r2SCAN+rVV10 predicts that yttrium indium selenide (Y2InSe) [P63/mmc, no. 194] (remark: with most of the surface rearranged) has an elongation ratio of the Wulff shape of 1.44, an equilibrium morphology flatness of 1, a percentage area of the main crystallographic form in the equilibrium habit of 44 %, a mean surface energy of the equilibrium morphology of 0.967 J m-2, a formation energy ΔEf for a 5 nm crystallite of -1.076 eV per atom and a Wulff shape sphericity Ψ of 0.93.
r2SCAN+rVV10 predicts that zinc beryllium selenide (Zn3BeSe4) [P-43m, no. 215] has an elongation ratio of the Wulff shape of 1, an equilibrium morphology flatness of 1, a percentage area of the main crystallographic form in the equilibrium habit of 100 %, a mean surface energy of the equilibrium morphology of 0.57 J m-2, a formation energy ΔEf for a 5 nm crystallite of -0.740 eV per atom and a Wulff shape sphericity Ψ of 0.905.
DFT-r2SCAN gives NiPd3 [I4/mmm] an elongation ratio of the Wulff shape of 1, an equilibrium morphology flatness of 1, a mean surface energy of the equilibrium morphology of 1.58 J m-2, a formation energy ΔEf for a 5 nm crystallite of 0.199 eV per atom and a Wulff shape sphericity Ψ of 0.93.
r2SCAN+rVV10 predicts that Sc2SbTe [P63/mmc] has an elongation ratio of the Wulff shape of 1.2, an equilibrium morphology flatness of 1, a percentage area of the main crystallographic form in the equilibrium habit of 44 %, a mean surface energy of the equilibrium morphology of 0.96 J m-2, a formation energy ΔEf for a 5 nm crystallite of -1.094 eV per atom and a Wulff shape sphericity Ψ of 0.95.